Simulation summary

We ran r2SCAN+rVV10 on SrPdBi3 (Pmn21) (remark: metallic, and in good metals electrons carry most of the heat) and found that its Pugh's ductility index (B/G) is 5.30, its longitudinal sound velocity is 2.77 km/s, its shear wave velocity is 1.08 km/s, its average elastic wave velocity v_m is 1.22 km/s, its T_Debye is 118 K and its minimum phonon thermal conductivity is 0.29 W m⁻¹ K⁻¹.

We ran r2SCAN on Ca3(BO3)As (P63/mmc) and found that its Pugh's ductility index (B/G) is 1.45, its longitudinal sound velocity is 6.56 km/s, its shear wave velocity is 3.93 km/s, its average elastic wave velocity v_m is 4.35 km/s, its T_Debye is 505 K and its minimum phonon thermal conductivity is 1.2 W m⁻¹ K⁻¹.

When CaHf3Zr2N6 (C2/m) is calculated with r2SCAN (remark: metallic, and in good metals electrons carry most of the heat), the Pugh's ductility index (B/G) is 1.39, the longitudinal sound velocity is 6.90 km/s, the shear wave velocity is 4.18 km/s, the average elastic wave velocity v_m is 4.62 km/s, the T_Debye is 599 K and the minimum phonon thermal conductivity is 1.6 W m⁻¹ K⁻¹.

When Ga2Se5 (I4/m) is calculated with r2SCAN+rVV10, the Pugh's ductility index (B/G) is 1.12, the longitudinal sound velocity is 3.56 km/s, the shear wave velocity is 2.28 km/s, the average elastic wave velocity v_m is 2.50 km/s, the T_Debye is 257 K and the minimum phonon thermal conductivity is 0.54 W m⁻¹ K⁻¹.

We ran r2SCAN+rVV10 on AuPSe (Pca21) and found that its Pugh's ductility index (B/G) is 2.04, its longitudinal sound velocity is 3.18 km/s, its shear wave velocity is 1.73 km/s, its average elastic wave velocity v_m is 1.93 km/s, its T_Debye is 205 K and its minimum phonon thermal conductivity is 0.47 W m⁻¹ K⁻¹.

When Mn2Pd4GaSn (R-3m) is calculated with r2SCAN (remark: metallic, and in good metals electrons carry most of the heat), the Pugh's ductility index (B/G) is 3.59, the longitudinal sound velocity is 4.52 km/s, the shear wave velocity is 2.04 km/s, the average elastic wave velocity v_m is 2.30 km/s, the T_Debye is 274 K and the minimum phonon thermal conductivity is 0.77 W m⁻¹ K⁻¹.

We ran r2SCAN on Ca3YMg4 (P4/mmm) (remark: metallic, and in good metals electrons carry most of the heat) and found that its Pugh's ductility index (B/G) is 1.63, its longitudinal sound velocity is 5.11 km/s, its shear wave velocity is 2.97 km/s, its average elastic wave velocity v_m is 3.30 km/s, its T_Debye is 315 K and its minimum phonon thermal conductivity is 0.63 W m⁻¹ K⁻¹.

When Ba9La2S12 (C2/m) is calculated with r2SCAN+rVV10, the Pugh's ductility index (B/G) is 1.85, the longitudinal sound velocity is 4.31 km/s, the shear wave velocity is 2.41 km/s, the average elastic wave velocity v_m is 2.68 km/s, the T_Debye is 251 K and the minimum phonon thermal conductivity is 0.50 W m⁻¹ K⁻¹.

We ran r2SCAN on LaMgAg4In2 (R-3m) (remark: metallic, and in good metals electrons carry most of the heat) and found that its Pugh's ductility index (B/G) is 3.15, its longitudinal sound velocity is 3.56 km/s, its shear wave velocity is 1.68 km/s, its average elastic wave velocity v_m is 1.89 km/s, its T_Debye is 202 K and its minimum phonon thermal conductivity is 0.49 W m⁻¹ K⁻¹.

When AgMo(SO4)2 (C2/m) is calculated with r2SCAN+U, the Pugh's ductility index (B/G) is 2.06, the longitudinal sound velocity is 4.20 km/s, the shear wave velocity is 2.28 km/s, the average elastic wave velocity v_m is 2.54 km/s, the T_Debye is 318 K and the minimum phonon thermal conductivity is 0.86 W m⁻¹ K⁻¹.

When BiCoSbO6 (P42nm) is calculated with r2SCAN+U, the Pugh's ductility index (B/G) is 2.18, the longitudinal sound velocity is 6.09 km/s, the shear wave velocity is 3.25 km/s, the average elastic wave velocity v_m is 3.63 km/s, the T_Debye is 472 K and the minimum phonon thermal conductivity is 1.3 W m⁻¹ K⁻¹.

When Mg2BiS (R-3m) is calculated with r2SCAN (remark: metallic, and in good metals electrons carry most of the heat), the Pugh's ductility index (B/G) is 3.12, the longitudinal sound velocity is 3.92 km/s, the shear wave velocity is 1.86 km/s, the average elastic wave velocity v_m is 2.09 km/s, the T_Debye is 221 K and the minimum phonon thermal conductivity is 0.54 W m⁻¹ K⁻¹.

When Sc6Co2Rh (Immm) is calculated with r2SCAN (remark: metallic, and in good metals electrons carry most of the heat), the Pugh's ductility index (B/G) is 2.45, the longitudinal sound velocity is 5.27 km/s, the shear wave velocity is 2.71 km/s, the average elastic wave velocity v_m is 3.03 km/s, the T_Debye is 339 K and the minimum phonon thermal conductivity is 0.84 W m⁻¹ K⁻¹.

When RuAgZn (P4/nmm) is calculated with r2SCAN (remark: metallic, and in good metals electrons carry most of the heat), the Pugh's ductility index (B/G) is 2.21, the longitudinal sound velocity is 4.79 km/s, the shear wave velocity is 2.55 km/s, the average elastic wave velocity v_m is 2.85 km/s, the T_Debye is 345 K and the minimum phonon thermal conductivity is 0.91 W m⁻¹ K⁻¹.

We ran r2SCAN on Fe3Co3Ni2 (Immm) (remark: metallic, and in good metals electrons carry most of the heat) and found that its Pugh's ductility index (B/G) is 2.25, its longitudinal sound velocity is 6.11 km/s, its shear wave velocity is 3.23 km/s, its average elastic wave velocity v_m is 3.61 km/s, its T_Debye is 480 K and its minimum phonon thermal conductivity is 1.4 W m⁻¹ K⁻¹.

We ran r2SCAN on Zr2Ru3Al (P4/mmm) (remark: metallic, and in good metals electrons carry most of the heat) and found that its Pugh's ductility index (B/G) is 2.17, its longitudinal sound velocity is 6.04 km/s, its shear wave velocity is 3.23 km/s, its average elastic wave velocity v_m is 3.61 km/s, its T_Debye is 426 K and its minimum phonon thermal conductivity is 1.1 W m⁻¹ K⁻¹.

When BaMg7Al5 (Imm2) is calculated with r2SCAN (remark: metallic, and in good metals electrons carry most of the heat), the Pugh's ductility index (B/G) is 1.48, the longitudinal sound velocity is 5.97 km/s, the shear wave velocity is 3.56 km/s, the average elastic wave velocity v_m is 3.94 km/s, the T_Debye is 419 K and the minimum phonon thermal conductivity is 0.93 W m⁻¹ K⁻¹.

When Zr2CuAl (P4/mmm) is calculated with r2SCAN (remark: metallic, and in good metals electrons carry most of the heat), the Pugh's ductility index (B/G) is 2.30, the longitudinal sound velocity is 5.38 km/s, the shear wave velocity is 2.82 km/s, the average elastic wave velocity v_m is 3.16 km/s, the T_Debye is 358 K and the minimum phonon thermal conductivity is 0.89 W m⁻¹ K⁻¹.

We ran r2SCAN+U on Zn2CoWO6 (R3) and found that its Pugh's ductility index (B/G) is 2.47, its longitudinal sound velocity is 5.90 km/s, its shear wave velocity is 3.02 km/s, its average elastic wave velocity v_m is 3.39 km/s, its T_Debye is 457 K and its minimum phonon thermal conductivity is 1.4 W m⁻¹ K⁻¹.

When MgPt(BO3)2 (R-3) is calculated with r2SCAN, the Pugh's ductility index (B/G) is 1.80, the longitudinal sound velocity is 6.88 km/s, the shear wave velocity is 3.89 km/s, the average elastic wave velocity v_m is 4.32 km/s, the T_Debye is 613 K and the minimum phonon thermal conductivity is 1.9 W m⁻¹ K⁻¹.

When Ti4Ru3Pt (Pmmm) is calculated with r2SCAN (remark: metallic, and in good metals electrons carry most of the heat), the Pugh's ductility index (B/G) is 2.77, the longitudinal sound velocity is 5.81 km/s, the shear wave velocity is 2.87 km/s, the average elastic wave velocity v_m is 3.22 km/s, the T_Debye is 392 K and the minimum phonon thermal conductivity is 1.1 W m⁻¹ K⁻¹.

When KPb2Br5 (I4/mcm) is calculated with r2SCAN+rVV10, the Pugh's ductility index (B/G) is 1.81, the longitudinal sound velocity is 2.57 km/s, the shear wave velocity is 1.45 km/s, the average elastic wave velocity v_m is 1.61 km/s, the T_Debye is 153 K and the minimum phonon thermal conductivity is 0.31 W m⁻¹ K⁻¹.

We ran r2SCAN on PtCu2Zn4 (I4/mmm) (remark: metallic, and in good metals electrons carry most of the heat) and found that its Pugh's ductility index (B/G) is 2.56, its longitudinal sound velocity is 4.57 km/s, its shear wave velocity is 2.31 km/s, its average elastic wave velocity v_m is 2.59 km/s, its T_Debye is 317 K and its minimum phonon thermal conductivity is 0.86 W m⁻¹ K⁻¹.

When Sr2PtO4 (I41/acd) is calculated with r2SCAN, the Pugh's ductility index (B/G) is 4.64, the longitudinal sound velocity is 4.88 km/s, the shear wave velocity is 2.00 km/s, the average elastic wave velocity v_m is 2.26 km/s, the T_Debye is 279 K and the minimum phonon thermal conductivity is 0.85 W m⁻¹ K⁻¹.